DFT results

r2SCAN on a learned potential's paths predicts that migration of the S vacancy in shandite-type Rh<sub>3</sub>Sn<sub>2</sub>S<sub>2</sub> (path: the easiest that leads in all three directions) has a migration barrier in all three directions of 2.83 eV. r2SCAN on a learned potential's paths gives migration of the Ba vacancy in rhombohedral BaBiO<sub>3</sub> (space group R-3, No. 148) (ion charge: 2, path: the easiest that leads in all three directions) a migration barrier in all three directions of 2.37 eV. r2SCAN on a learned potential's paths predicts that Mg migration by the vacancy mechanism in LaMg9Rh3 (space group C2/m) (path: the easiest that leads in all three directions) has a migration barrier in all three directions of 0.61 eV. r2SCAN on a learned potential's paths gives interstitial In diffusion in SrIn<sub>3</sub> (space group P6<sub>3</sub>/mmc, No. 194) (path: the easiest that leads in all three directions) a migration barrier in all three directions of 0.11 eV. r2SCAN on a learned potential's paths predicts that migration of the Ag vacancy in AgCu<sub>2</sub>F<sub>6</sub> (space group C2/m, No. 12) (path: the easiest that leads in all three directions) has a migration barrier in all three directions of 1.38 eV. r2SCAN on a learned potential's paths gives migration of the Pd vacancy in hexagonal PdTe (path: the easiest that leads in all three directions) a migration barrier in all three directions of 0.90 eV. r2SCAN on a learned potential's paths predicts that Ru migration by the vacancy mechanism in WRu7 (space group P-6m2) (path: the easiest that leads in all three directions) has a migration barrier in all three directions of 2.19 eV. r2SCAN on a learned potential's paths gives migration of the Zn vacancy in SrZnO<sub>2</sub> (space group Pnma, No. 62) (ion charge: 2, path: the easiest that leads in all three directions) a migration barrier in all three directions of 4.15 eV.